First-principles data

ZnInGaO4 (indium gallium zinc oxide) (No. 160), Au_Zn center, ordered structure, +1 charge state / r2SCAN / on-site IFC of Au (softest axis) 8.1 eV/Å² / middle eigenvalue of the on-site force-constant matrix of Au 30.8 eV/Å² / maximum principal value of the onsite force-constant tensor Φii of the gold atom 33.6 eV/Å²
Si (silicon), Au_Si center, charge state -1 / r2SCAN (remark: rough, as its electronic state depends on the k-points; sensitive to a small gap between the defect's levels) / on-site IFC of Au (softest axis) 8.4 eV/Å² / middle eigenvalue of the on-site force-constant matrix of Au 11.9 eV/Å² / maximum principal value of the onsite force-constant tensor Φii of the gold atom 12.2 eV/Å²
InP (indium(III) phosphide), Au_In center, charge state -2 / HSE06 / diagonal element of the isotropic on-site force-constant matrix of Au 4.1 eV/Å²
diamond (carbon), Au_C center, neutral charge state, spin magnetic moment 3 μB / HSE06 (remark: from a small supercell, whose images affect the defect strongly) / diagonal element of the isotropic on-site force-constant matrix of Au 42.6 eV/Å²
4H-silicon carbide, Au_C center, polytype 4H, h site of the C sublattice, defect charge +3 / HSE06 (remark: from a small supercell, whose images affect the defect strongly) / on-site IFC of Au (softest axis) 15.9 eV/Å² / middle eigenvalue of the on-site force-constant matrix of Au 15.9 eV/Å² / maximum principal value of the onsite force-constant tensor Φii of the gold atom 16.3 eV/Å²
alpha-aluminum oxide (No. 167), Au_Al center, q = -2, with off-site relaxation of the gold atom / HSE06 / on-site IFC of Au (softest axis) 6.4 eV/Å² / middle eigenvalue of the on-site force-constant matrix of Au 17.6 eV/Å² / maximum principal value of the onsite force-constant tensor Φii of the gold atom 17.6 eV/Å²